ZrTiWSi6 (space group P2, monoclinic) was studied in DFT (r2SCAN), where its electron-phonon coupling strength λ equals 0.262 and its 300 K electron mean free path equals 13.86 nm.
Within DFT (r2SCAN), Sc3TiN4 (space group Cmmm, orthorhombic) is found to have an electron-phonon coupling strength λ of 0.315 and a 300 K electron mean free path of 11.86 nm.
MgAgSb (space group F-43m) was studied in DFT (r2SCAN), where its electron-phonon coupling strength λ equals 0.183 and its 300 K electron mean free path equals 16.07 nm.
WMoN (space group P2/m) was studied in DFT-PBEsol, where its electron-phonon coupling strength λ equals 0.695 and its 300 K electron mean free path equals 3.550 nm.
WMo2C3 (space group Cm) was studied in DFT (r2SCAN), where its electron-phonon coupling strength λ equals 0.178 and its 300 K electron mean free path equals 22.00 nm.
Within DFT (r2SCAN), TiZrMoIr (space group F-43m, cubic) (on the lattice of TiTaMoIr) is found to have an electron-phonon coupling strength λ of 0.680 and a 300 K electron mean free path of 6.036 nm.
Within DFT (r2SCAN), platinum digermanide (space group Pnnm, orthorhombic) is found to have an electron-phonon coupling strength λ of 0.470 and a 300 K electron mean free path of 6.587 nm.
W5Al (space group Cmmm, orthorhombic) was studied in DFT-PBEsol, where its electron-phonon coupling strength λ equals 0.950 and its 300 K electron mean free path equals 3.464 nm.
Within DFT (r2SCAN), TaTiMo2 (space group C2/m, monoclinic) is found to have an electron-phonon coupling strength λ of 0.739 and a 300 K electron mean free path of 4.311 nm.
alpha-tungsten diphosphide was studied in DFT (r2SCAN), where its electron-phonon coupling strength λ equals 0.370 and its 300 K electron mean free path equals 5.625 nm.
Within DFT (r2SCAN), TaMoPd2 (space group Cmmm, orthorhombic) is found to have an electron-phonon coupling strength λ of 0.431 and a 300 K electron mean free path of 6.358 nm.
CuAl (space group Pm) was studied in DFT-PBEsol, where its electron-phonon coupling strength λ equals 0.303 and its 300 K electron mean free path equals 13.30 nm.
Within DFT (r2SCAN), Ta3W5 (space group Pmm2, orthorhombic) is found to have an electron-phonon coupling strength λ of 0.677 and a 300 K electron mean free path of 3.205 nm.
Within DFT (r2SCAN), LaYGaSi (space group Amm2) is found to have an electron-phonon coupling strength λ of 0.464 and a 300 K electron mean free path of 3.097 nm.
Ti2MoPd (space group Fm-3m) was studied in DFT-PBEsol, where its electron-phonon coupling strength λ equals 0.141 and its 300 K electron mean free path equals 14.38 nm.
V5W3 (space group Cmmm, orthorhombic) (on the lattice of Ta5W3) was studied in DFT (r2SCAN), where its electron-phonon coupling strength λ equals 1.258 and its 300 K electron mean free path equals 1.933 nm.
Within DFT (r2SCAN), Ti2TaPd3Ge3 (space group Amm2) (remark: doubtful) is found to have an electron-phonon coupling strength λ of 0.292 and a 300 K electron mean free path of 3.687 nm.
B19 WIr was studied in DFT-PBEsol, where its electron-phonon coupling strength λ equals 0.423 and its 300 K electron mean free path equals 8.463 nm.
Within DFT (r2SCAN), La2CuAu (space group Amm2, orthorhombic) (remark: doubtful) is found to have an electron-phonon coupling strength λ of 0.423.
Within DFT-PBEsol, Ti2CN (space group Pmma, orthorhombic) is found to have an electron-phonon coupling strength λ of 0.698 and a 300 K electron mean free path of 3.978 nm.
Ru2TiMoSi4 (space group Pm, monoclinic) was studied in DFT-PBEsol (remark: doubtful), where its electron-phonon coupling strength λ equals 1.007 and its 300 K electron mean free path equals 1.839 nm.
Rh3Sn (space group Pm-3m, cubic) (on the lattice of Ni3Sn) was studied in DFT (r2SCAN), where its electron-phonon coupling strength λ equals 0.309 and its 300 K electron mean free path equals 10.08 nm.
Within DFT (r2SCAN), VRh (space group Cmmm, orthorhombic) is found to have an electron-phonon coupling strength λ of 0.242 and a 300 K electron mean free path of 11.08 nm.
Within DFT (r2SCAN), PtAl7 (space group C2/m, monoclinic) is found to have an electron-phonon coupling strength λ of 0.438 and a 300 K electron mean free path of 10.59 nm.
tantalum monosulfide (space group Cm, monoclinic) was studied in DFT-PBEsol (remark: doubtful), where its electron-phonon coupling strength λ equals 0.108 and its 300 K electron mean free path equals 16.17 nm.
LaYGaSn (space group Amm2, orthorhombic) (on the lattice of LaYGaAl) was studied in DFT-PBEsol, where its electron-phonon coupling strength λ equals 0.409 and its 300 K electron mean free path equals 3.160 nm.
Ta3MoSnP3 (space group Amm2, orthorhombic) was studied in DFT (r2SCAN), where its electron-phonon coupling strength λ equals 0.605 and its 300 K electron mean free path equals 2.678 nm.
PdSbSe (space group Pmn21) was studied in DFT (r2SCAN), where its electron-phonon coupling strength λ equals 0.426 and its 300 K electron mean free path equals 6.630 nm.
W3Ti (space group Ama2, orthorhombic) (on the lattice of W3Mo) was studied in DFT-PBEsol, where its electron-phonon coupling strength λ equals 0.793 and its 300 K electron mean free path equals 1.941 nm.
W2NbCN2 (space group Imm2, orthorhombic) was studied in DFT (r2SCAN), where its electron-phonon coupling strength λ equals 0.435 and its 300 K electron mean free path equals 6.429 nm.
La2Rh2Sb (space group Immm, orthorhombic) was studied in DFT (r2SCAN), where its electron-phonon coupling strength λ equals 0.616 and its 300 K electron mean free path equals 3.457 nm.
Within DFT-PBEsol, ScRhPtZn (space group F-43m) is found to have an electron-phonon coupling strength λ of 0.224 and a 300 K electron mean free path of 17.23 nm.